{"compound": "NaCl-type SrS", "system": "+2% axial strain in the [001] direction", "method": "LAK", "hole effective mass mh* harmonically averaged over directions [m0]": 0.611, "energy difference ΔE with respect to the unstrained lattice [meV per atom]": 3.407, "uniaxial stress (tension positive) [GPa]": 2.062}
{"compound": "HgCl2", "system": "sheet", "method": "PBEsol", "hole effective mass mh* harmonically averaged over directions [m0]": 1.334}
{"compound": "hexagonal ordered GaSe₀.₅S₀.₅", "space_group": "P6₃mc", "system": "-0.5% (0001) biaxial strain", "method": "BLYP+D3(BJ)", "hole effective mass mh* harmonically averaged over directions [m0]": 0.241, "energy difference ΔE with respect to the unstrained lattice [meV per atom]": 0.406, "average of the two in-plane principal stresses (tension taken as positive) [GPa]": -0.551}
{"compound": "orthorhombic ordered GeS₀.₅Se₀.₅", "space_group": "Pmn2₁", "method": "LDA", "hole effective mass mh* harmonically averaged over directions [m0]": 0.308}